DFT results

1. interstitial O near the interface of amorphous SiO2 on amorphous InGaZnO4, 6.2 Å into the amorphous SiO2 from interface 2, bonded to 1 O + 1 Si at charge 0: HSE06 (remark: one site in one model; shallow levels aren't counted) only stable charge state within the gap of amorphous InGaZnO4 0.00 e